formula, symmetry, system, method, remark, result, experiment
Be2Pb2As3P, "R3m, rhombohedral", -, r²SCAN, -, mean atomic volume 23.0 Å³ per atom, -
Ba3SnO5, "I4/mcm, tetragonal", -, GGA-PBEsol, -, G_VRH 34.99 GPa; E_VRH 89.51 GPa; elastic stiffness coefficient c11 105.8 GPa; elastic stiffness coefficient c12 32.55 GPa; elastic stiffness coefficient c13 54.75 GPa; elastic stiffness coefficient c33 121.0 GPa, -
Fe2Ni, Immm, "(010) surface, 8.4 Å film", GGA-PBEsol, -, average nearest-neighbor distance ⟨d_NN⟩ 2.440 Å; film thickness measured between the outermost atomic centers 6.744 Å; minimum distance between any two atoms 2.419 Å, -
RbAuO, "I4/mmm, tetragonal", "(110) face, slab thickness = 7.0 Å", LDA, -, IP 3.40 eV, -
cubic gallium(III) phosphide, -, -, revPBE+D3(BJ), -, theoretical widest gap in the density of states around E_F 1.758 eV; theoretical energy of the lowest unoccupied state relative to the highest occupied state 1.758 eV, "band gap 2.25 eV (zincblende, indirect)"
In2B2AsP3, Pm, "Zn substituting for In (next to 1 As and 3 P), 1 in 8", GGA-PBEsol, -, a-axis lattice constant 6.307 Å; lattice constant b 3.638 Å; unit cell dimension c 6.634 Å; avg. dopant–NN distance (4 neighbors) 2.307 Å; ΔV_atom/V_atom -2.612 %, -
HgZnSeTe, "R3m, rhombohedral", "indium incorporated on the mercury sublattice, site fraction 1/7", GGA-PBEsol, doubtful, substitutional energy -0.15 eV, -
Cs4NaLiSb2Cl12, "I4/mmm, tetragonal", -, GGA-PBEsol, -, mean atomic volume 29.7 Å³ per atom, -